First-principles data

DFT (r2SCAN) gives Cu2LiP2Y (P-3m1, #164) a ΔE_f of -0.91 eV per atom.

DFT (r2SCAN) predicts that SrCaH2 (R-3m) has a magnetic moment of 0.00 μB/atom.

DFT (PBEsol) predicts that Heusler InMgPd2 has an electrical resistivity due to phonon scattering at 300 K along the least resistive direction of 6.43 μΩ cm, a resistivity anisotropy ρ_max/ρ_min of 1.00 and a 300 K nanowire resistivity for a square cross section 8 nm on a side of 17.4 μΩ cm.

r2SCAN+D4 predicts that dichlorodioxomolybdenum(VI) (MoO2Cl2) (Cc, #9) has a volume per atom of 21.2 Å³/atom.